Simulation summary

Within r²SCAN on r²SCAN+rVV10 geometries, a surface Hf atom (bonded to 6 O, and to F of the adsorbate; 1.1 Å below the adsorbate-free surface's top heavy atom; one of 3 alike) beside reacted TaF5 (split into F4Ta (on Hf and O) and F (on Hf)) on clean (-111)-oriented monoclinic HfO2 surface (adsorbed at a surface density of 0.76 × 10¹⁴ per cm²) (remark: other products may be lower) is found to have a ground-state q_Bader(Hf) of 2.65 e, a Bader atomic charge q(Hf) in the core-hole final state, hole charge counted of 2.80 e and a difference between the highest and lowest initial-state Hf 4f7/2 shifts of like atoms of 0.17 eV.
Within rev-vdW-DF2//r²SCAN+rVV10, the etch step (*O)3SiF + Cl2(g) → (*O)2SiClF + *OCl (Cl2 breaking the Si-O back bond) on α-cristobalite SiO2(101) with 4.9 single silanols per nm² (1.63 nm² cell) (remark: r2SCAN+rVV10 missed its lab check on barriers; a lower path may exist) is found to have a forward barrier from the adsorbed state of 3.24 eV, a transition state energy E_TS referenced to the free reactants of 2.88 eV, a backward activation energy E_a,b of 0.95 eV and an overall barrier height (largest energy of any state relative to any preceding state) of 3.24 eV.